When triclinic C10H8BrNO2 (space group P-1) is calculated with r²SCAN+rVV10, the magnitude of CQ(Br) is 531 MHz and the maximum bromine nuclear quadrupole resonance (NQR) frequency is 266 MHz. We ran r²SCAN+U on NaCoH2BP2O9 (space group P21/c) and found that its magnitude of CQ(Co) is 90.4 MHz, its maximum cobalt nuclear quadrupole resonance (NQR) frequency is 18.4 MHz, its Vzz(B) is 0.37 ×10²¹ V/m², its asymmetry parameter η of the B EFG tensor is 0.97, its magnitude of CQ(B) is 0.359 MHz and its maximum boron nuclear quadrupole resonance (NQR) frequency is 0.206 MHz. When orthorhombic K2Co3S4 (space group Fmmm) is calculated with r²SCAN, the magnitude of CQ(S) is 7.21 MHz and the maximum sulfur nuclear quadrupole resonance (NQR) frequency is 3.61 MHz. We ran r²SCAN+U+rVV10 on Tl3Mn2Cl2F5 (space group I4/mmm) and found that its magnitude of CQ(Cl) is 7.35 MHz and its maximum chlorine nuclear quadrupole resonance (NQR) frequency is 3.68 MHz. When ScMn2Sn2 (space group I4/mmm) is calculated with r²SCAN, the magnitude of CQ(Mn) is 3.42 MHz, the maximum manganese nuclear quadrupole resonance (NQR) frequency is 1.03 MHz, the Vzz(Sn) is 8.05 ×10²¹ V/m² and the asymmetry parameter η of the Sn EFG tensor is 0.00. We ran r²SCAN on orthorhombic Ta2CoRh5 (space group Pbam) and found that its magnitude of CQ(Co) is 36.2 MHz and its maximum cobalt nuclear quadrupole resonance (NQR) frequency is 7.35 MHz. When rhombohedral Rb3Na3MgI8 (space group R-3m) is calculated with r²SCAN+rVV10, the magnitude of CQ(Na) is 0.506 MHz, the maximum sodium nuclear quadrupole resonance (NQR) frequency is 0.256 MHz, the Vzz(Mg) is 0.105 ×10²¹ V/m², the asymmetry parameter η of the Mg EFG tensor is 0.00, the magnitude of CQ(Mg) is 0.506 MHz and the maximum magnesium nuclear quadrupole resonance (NQR) frequency is 0.152 MHz. When monoclinic RbSr2NpO6 (space group P2_1/c) is calculated with r²SCAN, the magnitude of CQ(Sr) is 44.8 MHz, the maximum strontium nuclear quadrupole resonance (NQR) frequency is 6.87 MHz, the Vzz(Np) is 26.1 ×10²¹ V/m² and the asymmetry parameter η of the Np EFG tensor is 0.85. We ran r²SCAN on 6H-Ba3GdRu2O9 and found that its magnitude of CQ(Ru) is 108 MHz and its maximum ruthenium nuclear quadrupole resonance (NQR) frequency is 32.5 MHz. We ran r²SCAN+U on tetragonal La4NiAl3O12 (space group I4/mmm) and found that its magnitude of CQ(Ni) is 45.7 MHz and its maximum nickel nuclear quadrupole resonance (NQR) frequency is 22.9 MHz. When In2NbCl4F2 (space group C2/m) is calculated with r²SCAN+rVV10, the magnitude of CQ(Nb) is 32.0 MHz, the maximum niobium nuclear quadrupole resonance (NQR) frequency is 5.33 MHz, the Vzz(Cl) is 7.07 ×10²¹ V/m², the asymmetry parameter η of the Cl EFG tensor is 0.28, the magnitude of CQ(Cl) is 14.0 MHz and the maximum chlorine nuclear quadrupole resonance (NQR) frequency is 7.07 MHz. When NaLi2Tl3Br6 (space group C2/m) is calculated with r²SCAN+rVV10, the magnitude of CQ(Li) is 0.034 MHz and the maximum lithium nuclear quadrupole resonance (NQR) frequency is 0.018 MHz.